Calculated properties

formula	space group	case	method	remark	result
Mg3Au2In	Pmc21	-	r²SCAN	-	shear modulus μ 19 GPa; Young's modulus of elasticity 52 GPa
CrO<sub>4</sub>V-III	-	temperature: 300, grain: 50, mass of: Cr, mass: 300.0	Boltzmann equation in the hybrid HSE06, with Cr's mass set to 300	without scattering by spins	b-axis lattice thermal conductivity κ<sub>lat</sub> at 300 K with mass substitution on one element (HSE06, phonon BTE) 22.32 W m⁻¹ K⁻¹; κ<sub>lat</sub>,c (300 K, BTE, HSE06, mass substitution on one element) 28.78 W m⁻¹ K⁻¹; mean LTC at 300 K and 50 nm grain size from BTE calculations with the HSE06 hybrid functional after changing one element's atomic mass 6.47 W m⁻¹ K⁻¹
(0001) BiFeMg<sub>2</sub>O<sub>6</sub> surface	R3	-	r²SCAN	may be polar	E<sub>surf</sub> 1.27 J/m²
Bi<sub>2</sub>O<sub>5</sub>Ti	Cmc2<sub>1</sub>	-	r²SCAN	-	V/N 15.5 A^3/atom